DFT results

one-shot HSE06 on r2SCAN+rVV10 orbitals and geometries gives an unsupported (101) nanosheet comprising 12 cationic layers of orthorhombic Pca21-ZrO$_{2}$ (polarization along c, per 37 Å² cell: 3 H$_{2}$O on each side, 1 H⁺ removed from the positive side and added to the negative side) (remark: not checked against measurements; rough, as the bare film leaves this phase) a H$_{2}$O adsorption energy per cell relative to the bare film (negative = favorable) of -7.300 eV.

r2SCAN on r2SCAN+rVV10 geometries gives an unsupported (100) nanosheet comprising 6 cationic layers of orthorhombic Pca21-HfO$_{2}$ (P ∥ c, 2 × (O → NH) per face, 25 Å² cell) (remark: not checked against measurements; the bare film is only metastable) a ΔE$_{rxn}$ of the bare slab with NH$_{3}$, evolving H$_{2}$O, per O exchanged for NH (negative if exothermic) of 1.111 eV.